First-principles data

crystal & space group & case & functional & remark & Voronoi atomic spin population ρ [electrons] \\
\hline
silicon & - & point defect Cd$_\text{i}$, charge +1, spin 1/2, about Td symmetry, nucleus: Si with 4 Si at 2.35 to 2.36 Å, 4.55 Å from the atom with the most spin, mean of 12 alike & DD-PBE0 on HSE06 geometries & this charge is never the stable one; probably depends on the cell's size & 0.010 \\
beta-silicon nitride & - & point defect C$_\text{i}$, charge -1, spin 1/2, about Cs symmetry, nucleus: Si with 4 N at 1.73 to 1.74 Å, 4.8 Å from the atom with the most spin, mean of 2 alike & PBEsol on HSE06 geometries & - & 0.002 \\
4H-silicon carbide & - & (As$_\text{Si}$–V$_\text{Si}$) defect complex, 4H polytype, charge -2, spin 1/2, on the quasi-cubic site of Si and the quasi-cubic site of Si, about C1 symmetry, nucleus: Si with 4 C at 1.84 to 1.90 Å, 1.84 Å from the atom with the most spin & PBEsol on HSE06 geometries & - & 0.016 \\
β-Ga2O3 & C2/m & Fe on Ga's site, charge 0, spin 5/2, on the Ga site with 6 O at a mean 2.00 Å, about Cs symmetry, nucleus: Fe with 6 O at 1.96 to 2.12 Å, part of the defect and with the most spin & PBEsol on HSE06 geometries & - & 4.057 \\